At the OFR2 level, a neutral C vacancy in MgY3C (space group Pm-3m) (40-atom cell) shows a DOS within ~0.4 eV of E_F of 1.011 states/eV per atom.

According to HSE06+D3(BJ), Pt3TeSe3S2 (space group Cm) has a DOS within ~0.4 eV of E_F of 0.128 states/eV per atom.

At the GGA-PBEsol level, a neutral B interstitial in Mo2RhPt (space group P4/mmm) (32-atom cell) shows a DOS within ~0.4 eV of E_F of 0.738 states/eV per atom.

At the v2-sregTM level, MgZr2Al intermetallic (space group P4/mmm) shows a DOS within ~0.4 eV of E_F of 0.768 states/eV per atom.

At the GGA-PBEsol level, a Hg_In center in Au5In intermetallic (space group P4/mmm) (1 of 4 replaced) shows a DOS within ~0.4 eV of E_F of 0.330 states/eV per atom.

At the HSE12s level, SrNi2Ga9 (space group P6/mmm) shows a DOS within ~0.4 eV of E_F of 0.275 states/eV per atom.

According to r²SCAN+SOC, a N_i^{×} center in Ta3W intermetallic (space group P4/mmm) (32-atom host supercell) has a DOS within ~0.4 eV of E_F of 0.952 states/eV per atom.

At the vdW-DF-cx level, the niobium molybdenum boride NbMoB (space group P2_1/m) shows a DOS within ~0.4 eV of E_F of 0.395 states/eV per atom.

At the r²SCAN+D3(BJ) level, Zn3Al5 intermetallic (space group R-3m) shows a DOS within ~0.4 eV of E_F of 0.348 states/eV per atom.

At the DFT-LDA level, a Vac_Cu^{×} center (site 4 of 5) in SrMgCu10 intermetallic (space group Pmmm) (24-atom host supercell) shows a DOS within ~0.4 eV of E_F of 0.342 states/eV per atom.

At the DFT-LDA level, SnGe3 (space group P3m1) shows a DOS within ~0.4 eV of E_F of 0.154 states/eV per atom.

According to r2SCAN meta-GGA, Sr2Cu intermetallic (space group C2/m) has a DOS within ~0.4 eV of E_F of 0.800 states/eV per atom.